PBE+U gives BaCr4O8 (space group #148) a maximum atom-resolved spin moment of 3.000 μB.
GGA-PBE gives CdHgPCl (space group #25) ((010) in-plane biaxial strain of +1.2%) a lowest zone-center optical phonon frequency (negative if imaginary) of 50.34 1/cm.
HSE gives ScVCl6 (space group #162) a magnetization M of 0.2 μB per atom.
GGA-PBEsol gives ordered Mg0.5Zn0.5O (space group #123) (-2.4% strain along the [110] axis, no transverse cell relaxation) a strain energy of 5.988 meV atom⁻¹ and a uniaxial stress (+ tensile, − compressive) of -7.599 GPa.
HSE06@PBE predicts that CdSnGe2O4 (space group #8) has a theoretical electronic band gap of 1.7 eV.
r²SCAN gives MgCdCu2O4 (space group Pm) (Pm order with 62% unlike pairs) (remark: doubtful: it includes the strain energy of another functional's geometry) an energy per atom referenced to the Pm-ordered phase with 46% unlike pairs of -8.838 meV atom⁻¹.
GGA-PBEsol gives a sheet of CrMoO6 (-0.5% biaxial strain in its plane) a harmonic mean of the directional hole effective masses of 1.126 m0, a strain energy of 0.511 meV atom⁻¹ and a mean in-plane 2D stress (positive = tensile) of -0.486 N/m.
GGA-PBEsol gives Mg2Zn2S3Se (space group P1) (P1 order with 50% unlike pairs) an energy per atom referenced to the Cm-ordered phase with 58% unlike pairs of 11.48 meV atom⁻¹.